Simulation summary

crystal & space group & case & functional & Seebeck coefficient α at 600 K for 10¹⁹ cm⁻³ electron doping with relaxation time τ ∝ 1/DOS [μV/K] & Seebeck coefficient α at nh = 10¹⁹ cm⁻³ and T = 600 K with relaxation time τ ∝ 1/DOS [μV/K] \\
\hline
Ba3MgTe2S3 & P63/m & temperature: 600, bands: hse06, doping: 19 & Boltzmann transport with scattering in proportion to the density of states (r²SCAN's bands fitted to HSE06's, with spin-orbit coupling) & -457 & 442 \\
thallium gallium telluride Tl₂Ga₄Te₉ & P4/m, no. 83 & temperature: 600, bands: hse06, doping: 19 & Boltzmann transport with scattering in proportion to the density of states (r²SCAN's bands fitted to HSE06's, with spin-orbit coupling) & -206 & 384 \\
cadmium antimonide CdSb₂ & I4₁22, no. 98 & temperature: 600, bands: hse06, doping: 19 & Boltzmann transport with scattering in proportion to the density of states (r²SCAN's bands fitted to HSE06's, with spin-orbit coupling) & -122 & 178 \\
Au₂SbAsTe₂ & P2₁/c, no. 14 & temperature: 600, bands: hse06, doping: 19 & Boltzmann transport with scattering in proportion to the density of states (r²SCAN's bands fitted to HSE06's, with spin-orbit coupling) & -297 & 331 \\
calcium lead tin telluride CaPbSnTe₃ & I4mm, no. 107 & temperature: 600, bands: hse06, doping: 19 & Boltzmann transport with scattering in proportion to the density of states (r²SCAN's bands fitted to HSE06's, with spin-orbit coupling) & -177 & 263 \\
rubidium niobium selenide RbNbSe₃ & P2₁2₁2₁, no. 19 & temperature: 600, bands: hse06, doping: 19 & Boltzmann transport with scattering in proportion to the density of states (r²SCAN's bands fitted to HSE06's, with spin-orbit coupling) & -422 & 384 \\